1. Ti₂Mo₂N₃ (titanium molybdenum nitride) (space group I4/mmm), (100) facet, 8.4 Å film: DFT (r2SCAN) near-Fermi-level density of states (DOS, window half-width ≈ 0.2 eV) 0.453 states/eV per atom
2. Sc2RuCo (space group Fm-3m), Al substituting for Co, 1 in 8: DFT (LDA) near-Fermi-level density of states (DOS, window half-width ≈ 0.4 eV) 0.598 states/eV per atom